Simulation summary

| Formula | System | Theory | Result |
|---|---|---|---|
| gaseous SOI2⁺ | doublet, rearranged, cation of: diiodooxosulfur | ωB97X-D3(BJ) | vibrational zero-point energy 0.163 eV |
| gaseous Al(allyl)3⁺ | doublet, rearranged, cation of: tris(allyl)aluminium | ωB97X-D3(BJ) | vibrational zero-point energy 5.731 eV |
| gaseous RhCl2(OH)⁺ | doublet, cation of: dichloro(hydroxo)rhodium | ωB97X-D3(BJ) | vibrational zero-point energy 0.446 eV; minimum harmonic frequency ω_min 92 1/cm; max. harmonic vib. freq. 3683 1/cm |
| gaseous ZnCl(NEtMe)⁺ | doublet, cation of: chloro(ethylmethylamido)zinc | ωB97X-D3(BJ) | vibrational zero-point energy 3.003 eV |
| gaseous SiCpF | name: (cyclopentadienyl)fluorosilicon | ωB97X-D3(BJ) | vibrational zero-point energy 2.370 eV |
| gaseous SiCl3(OSiH3) | name: trichloro(siloxy)silane | ωB97X-D3(BJ) | vibrational zero-point energy 0.993 eV |
| gaseous VF | name: vanadium monofluoride | ωB97X-D3(BJ) | vibrational zero-point energy 0.041 eV; harmonic frequency 663 1/cm |
| gaseous MgH(NMe2)⁻ | doublet, anion of: (dimethylamido)hydridomagnesium | ωB97X-D3(BJ) | vibrational zero-point energy 2.302 eV |
| gaseous [(TaCl5)2]⁻ | doublet, anion of: tantalum pentachloride dimer | ωB97X-D3(BJ) | vibrational zero-point energy 0.374 eV |
| gaseous CHI3⁺ | doublet, rearranged, cation of: triiodomethane | ωB97X-D3(BJ) | vibrational zero-point energy 0.469 eV; minimum harmonic frequency ω_min 99 1/cm; max. harmonic vib. freq. 3216 1/cm |
| gaseous SiEt(NMe2)2⁺ | singlet, cation of: bis(dimethylamido)(ethyl)silicon | ωB97X-D3(BJ) | vibrational zero-point energy 6.419 eV |
| gaseous Co(SiCl3)(CO)4⁺ | doublet, cation of: tetracarbonyl(trichlorosilyl)cobalt | ωB97X-D3(BJ) | vibrational zero-point energy 1.079 eV |
| gaseous TaCl4(OSiH3)⁻ | doublet, anion of: tetrachloro(siloxo)tantalum | ωB97X-D3(BJ) | vibrational zero-point energy 0.942 eV |
| gaseous SrCl | name: strontium monochloride | ωB97X-D3(BJ) | vibrational zero-point energy 0.020 eV; harmonic frequency 319 1/cm |
| gaseous ZnMe(NMe2) | name: (dimethylamido)(methyl)zinc | ωB97X-D3(BJ) | vibrational zero-point energy 3.190 eV |
| gaseous RuEt(CO)2 | name: dicarbonyl(ethyl)ruthenium | ωB97X-D3(BJ) | vibrational zero-point energy 2.208 eV |